Simulation summary

crystal  space group  case  theory  result
trigonal NbSiC2  P3m1  -  DFT (PBE)  mean atomic volume 12.4 Å^3/atom
orthorhombic ScNbGe4  F222  at the lattice parameters of ScNbSi4  DFT (PBEsol)  density of states within about 0.2 eV of the Fermi energy 0.319 states/eV per atom